Calculations on MnFe11Ir4 (Pm-3m, cubic) (-0.8% biaxial strain in the (001) plane) with r2SCAN yield a density ρ of 11.68 g/cm3, an avg. NN distance r_NN of 2.538 Å, a distance from iridium to the closest atom in its first coordination shell of 2.525 Å, a maximum first-shell Ir–neighbour separation r_max of 2.562 Å and an ε_zz (z normal to the (001) plane) of 1.041 %.

With PBEsol, we obtain for CaTlInPbBr6 (R3, rhombohedral) (remark: doubtful) a m_e* of 0.80 m_0.

With PBEsol, we obtain for Mg2SiGeO6 (P1, triclinic) (remark: doubtful: it relaxed to a cell whose proportions differ from the given one's by over 8%) a mean atomic volume of 10.7 A^3/atom.

Calculations on BaSrNb4O12 (P2/m, monoclinic) (+1.2% biaxial strain in the (100) plane) with PET-OMat-S (machine-learned potential) yield a mean atomic volume of 14.4 A^3/atom.

With optB88-vdW, we obtain for B2NP (P3m1, trigonal) (remark: doubtful: it includes the strain energy of another functional's geometry) a formation energy per atom of 0.01 eV per atom.

With SevenNet-0 (machine-learned potential), we obtain for Mo2VN (P6_3/mmc, hexagonal) (remark: without LO-TO splitting) a highest-frequency Γ mode without LO–TO splitting of 515 1/cm.

Calculations on Ta2Ir5Mn (Amm2) with PET-OMat-S (machine-learned potential) yield a formation energy per atom of -0.59 eV per atom.

With r2SCAN, we obtain for PdNi2B (Cmcm, orthorhombic) (-0.5% biaxial strain in the (001) plane) a R at 589 nm of 63.49 %, a refractive index at a wavelength of 589 nm of 2.254, an optical extinction coefficient at a wavelength of 589 nm of 3.756, a refractive index at a wavelength of 193 nm of 1.580 and an optical extinction coefficient at a wavelength of 193 nm of 1.775.